Calculated properties

Sc2AlF9 (space group P-3m1), (01-11) surface, ending in half a plane of F over F and Sc2AlF6, from the bulk band edges; r²SCAN; EA 3.90 eV
ordered Mg0.5Cd0.5SiAs2(110) surface (space group I-4), As termination above MgSi, from the bulk band edges; r²SCAN; EA 3.64 eV
barium molybdate (BaMoO4) (space group C2/m), (001)-oriented surface, BaO2 (out of BaO3) termination above 2 O, from the bulk band edges; r²SCAN; EA 2.34 eV
O6 Ti2 V1(101) surface (space group P4_2/mnm), O termination above Ti, O, O and Ti, from the bulk band edges; r²SCAN+U; EA 5.48 eV
pseudobrookite-type aluminum titanate(100) surface, Al2TiO5 termination above Al2TiO5, from the bulk band edges; HSE; EA 2.72 eV
silica (SiO2) (space group Cc), (110)-oriented surface, O termination above SiO, from the bulk band edges; HSE; EA 3.34 eV; vs lab value: SiO2 (phase not stated): electron affinity 0.9 eV
rock-salt YN (space group Fm-3m), (110) surface, ending in YN over YN, from the bulk band edges; HSE; EA 2.45 eV
magnesium tetraborate (MgB4O7) (space group Cmcm), (210)-oriented surface, BO (out of B3O6) termination above BO, B2O5 (out of B3O6) and Mg, from the bulk band edges; r²SCAN; EA -0.54 eV
Ba2 F2 Mn2 O1 Se2(001) surface (space group I4/mmm), half a plane of Se termination above Mn2O, from the bulk band edges; r²SCAN; EA 4.03 eV
chalcopyrite CaGeN2(100) surface, N termination above half a plane of N and Ca2Ge2, from the bulk band edges; HSE; EA 1.38 eV
Gd4 Hf3 O12(111) surface (space group P-1), O termination above O and O, from the bulk band edges; r²SCAN; EA 1.70 eV
Ba2 Ca1 F2 O2(001) surface (space group I4/mmm), F termination above Ba, from the bulk band edges; r²SCAN; EA 0.47 eV
SrGa2S4 (space group Fddd), (010) surface, ending in S over Ga, from the bulk band edges; r²SCAN; EA 3.67 eV
Ba5Sb3 (space group P63/mcm), (10-11) surface, ending in half a plane of Ba over Sb, Ba, BaSb, Ba, Sb, 2 Ba and Sb, from the bulk band edges; HSE; EA 2.44 eV
Au3 Bi4 La3(100) surface (space group I-43d), half a plane of La2Au2 termination above 2 Bi, from the bulk band edges; r²SCAN+rVV10; EA 3.51 eV
Ga4 O8 Sn1(001) surface (space group C2/m), O termination above Ga, from the bulk band edges; r²SCAN; EA 5.46 eV
Ag3CuO2 (space group R-3m), (02-21) surface, ending in O over Ag3Cu, from the bulk band edges; HSE; EA 4.60 eV
MgScAlO4 (space group R3m), (11-20) surface, ending in MgScAlO4 over MgScAlO4, from the bulk band edges; HSE; EA 0.55 eV
ordered Ba0.25Sr0.25Ca0.5Se(10-1) surface (space group P2/m), Se termination above SrCa, from the bulk band edges; r²SCAN+rVV10; EA 2.66 eV
Ba2 O9 V3(100) surface (space group P2_1), O (out of 3 O) termination above 2 O (out of 3 O) and V, from the bulk band edges; HSE; EA 4.73 eV
ordered ZnGeAs0.5P1.5(100) surface (space group C2), half a plane of AsP termination above ZnGe, from the bulk band edges; HSE; EA 3.83 eV
vanadium pentafluoride (VF5) (space group Pnma), (101)-oriented surface, 3 F termination above V (out of VF), 2 F, 2 F, F (out of VF), VF2 and F, from the bulk band edges; HSE; EA 6.87 eV
ordered InAs0.75P0.25(110) surface (space group P-43m), In2As2 termination above In2AsP, from the bulk band edges; HSE; EA 4.64 eV
pyroxene NaGe2VO6(110) surface, GeO termination above O, from the bulk band edges; HSE; EA 3.43 eV
Br5 Co1 Cs3(110) surface (space group I4/mcm), half a plane of Cs2Br2 termination above Cs, from the bulk band edges; r²SCAN+U+rVV10; EA 3.01 eV
C2H5CuINS(11-20) surface (space group P31c), H termination above 2 H, from the bulk band edges; r²SCAN+rVV10; EA 2.47 eV
C2H3KS3(001) surface (space group P2_1/c), S termination above H, from the bulk band edges; r²SCAN+rVV10; EA 3.05 eV
ordered BeGeAs0.5P1.5(001) surface (space group C2), half a plane of As termination above Be, from the bulk band edges; r²SCAN; EA 3.82 eV
Tutton salt K2Ni(SO4)2·6H2O(001) surface, H termination above half a plane of H, OH, 2 O, KH and SO2H, from the bulk band edges; HSE; EA 1.10 eV
MnP2O6 (space group C2/c), (100) surface, ending in O over P, from the bulk band edges; HSE; EA 2.62 eV
zinc oxide (ZnO) (space group P6_3mc), (11-20)-oriented surface, ZnO termination above ZnO, from the bulk band edges; r²SCAN; EA 4.97 eV; vs lab value: ZnO (wurtzite, P63mc): electron affinity 4.57 eV (298 K)
Ag1 Cd2 In1 S4(001) surface (space group Cm), Ag termination above S, from the bulk band edges; HSE; EA 3.47 eV